| Compound | Space group | Case | Functional | Remark | Result |
|---|---|---|---|---|---|
| AlFeCr2 | No. 216 | - | GGA-PBEsol | doubtful | cell length a 5.685 angstrom; mass density 6.755 g/cc; mean NN distance 2.462 angstrom; shortest nearest-neighbor distance 2.462 angstrom |
| Zr3GeO8 | No. 121 | Pd replacing Zr (4-fold site), 1 out of 12 | HSE | - | cell length a 4.988 angstrom; c lattice constant 10.51 angstrom; mean distance between the dopant and its 4 nearest neighbours 1.995 angstrom; per-atom volume change ΔV/V_0 -0.032 % |